Simulation summary

MoCo₂Al (Fm-3m, no. 225), (110) face, t_film = 6.2 Å; DFT-r2SCAN; mean distance to the nearest neighbour: 2.476 Å; distance between the film's outermost nuclei: 4.295 Å; shortest distance between two atoms: 2.448 Å
Rb₂CuAuI₂Br₄ (Fmmm, no. 69); PET-OMat-S (machine-learned potential); volume: 36.6 Å³ per atom
Ir2Si (Fm-3m), Pb substituting for Si, 1 in 8; r2SCAN+SOC; density of states within about 0.4 eV of the Fermi level: 0.769 states/eV per atom
La₂Zn₃Ge (Pmm2, no. 25), Hg at the Zn position (Hg_Zn) (next to 2 Ge and 1 Zn), site fraction 1/12; DFT-r2SCAN; substitution energy: 0.02 eV
CaRhP (P213), (001) surface, 9.2 Å film; DFT-r2SCAN; mean distance to the nearest neighbour: 2.456 Å; distance between the film's outermost nuclei: 8.176 Å; shortest distance between two atoms: 2.193 Å
LaFeIn5 (P4/mmm), Mg substituting for In (12-fold site), 1 in 20; DFT-HSE06 (remark: not the ground state; doubtful: it includes the strain energy of another functional's geometry); substitution energy: -0.11 eV
Y₆In₂N (Fm-3m, no. 225), (111) face, t_film = 22.1 Å; r2SCAN+D3(BJ)-ATM; surface energy: 1.19 J/m²
Pd₃S (Cmcm, no. 63), (100) face, t_film = 3.7 Å; PET-OMAD-S (machine-learned potential); surface energy: 1.52 J/m²
HfZrW₂C₄ (C2/m, no. 12), neutral vacant C site (Va_C) (next to 1 Hf, 3 W and 2 Zr), 32-atom host supercell, chemical potentials taken from the elemental phases; DFT-r2SCAN; defect formation energy: 0.50 eV
Cr₃WMo₂C₆ (P3m1, no. 156); r2SCAN+SOC; density of states within about 0.4 eV of the Fermi level: 0.286 states/eV per atom
W₂S₃Se (P3m1, no. 156); HSE03; theoretical widest gap near the Fermi level: 1.240 eV; theoretical gap between filled and empty levels: 1.240 eV
wurtzite-stannite Ag₂HgSnS₄, Se at the S position (Se_S) (site 2 of 3), site fraction 1/16; evGW0@r2SCAN; theoretical widest gap near the Fermi level: 0.549 eV; theoretical gap between filled and empty levels: 0.549 eV [experiment: undoped Ag2HgSnS4 (wurtzite-stannite, Pmn21): band gap = 1.32 eV]
LaPd₄Zn₇Ga (Cm, no. 8), close dopant pair; DFT-r2SCAN (remark: doubtful: the cell's symmetry or starting geometry may have kept it from a lower structure); interaction energy of the pair (negative for attraction): -0.051 eV
ScAg₂Sb (P4/mmm, no. 123), neutral Ag-on-Sc antisite defect (Ag_Sc), supercell size: 32 atoms; DFT-HSE06; density of states within about 0.4 eV of the Fermi level: 0.263 states/eV per atom
Mn₃Cr₃Fe₅Si₅ (R3m, no. 160); DFT-PBEsol (remark: doubtful); net moment: 0.21 μB per atom
Y₇FeI₁₂ (R-3, no. 148), Zr at the Y position (Zr_Y) (6-fold site), site fraction 1/14; PBEsol+DMFT; largest lasting moment of a d shell in the paramagnet: 0.000 μB; largest instantaneous moment of a d shell: 1.663 μB
Rh₂Ga₅ (P-1, no. 2), neutral Ga-on-Rh antisite defect (Ga_Rh), 28-atom simulation cell, Rh-rich chemical potentials; r2SCAN+SOC (remark: doubtful: it includes the strain energy of another functional's geometry); defect formation energy: 3.60 eV
CdZn₄S₂Te₃ (R3m, no. 160), (11-20) face, t_film = 8.3 Å; PBEsol+D3(BJ); electron affinity: 3.62 eV
RuRh₃ (I4/mmm, no. 139); DFT-HSE06; density of states within about 0.2 eV of the Fermi level: 0.827 states/eV per atom
WFe₄Al (F-43m, no. 216), Sn at the Al position (Sn_Al), site fraction 1/4; rSCAN; density of states within about 0.4 eV of the Fermi level: 0.620 states/eV per atom; spin polarisation near the Fermi level: 18.11 %; net spin moment of the cell: 34.25 μB; largest spin moment on one atom: 2.445 μB
LiLa2FeO6 (R-3), Mo substituting for Fe, 1 in 4; DFT-r2SCAN (remark: not the ground state; doubtful); substitution energy: -3.13 eV
MgGa2Se2Te2 (P1), Al substituting for Mg, 1 in 5; PET-OMat-S+D3(BJ) (machine-learned potential); substitution energy: 0.96 eV
ScCuOS (P4/nmm, no. 129), (100) face, t_film = 3.6 Å; HISS; theoretical smallest direct gap: 2.833 eV
In4Ga3Te6Se (P-1), neutral Te vacancy (next to 2 Ga and 4 In), 28-atom cell; DFT-PBEsol; density of states within about 0.4 eV of the Fermi level: 0.362 states/eV per atom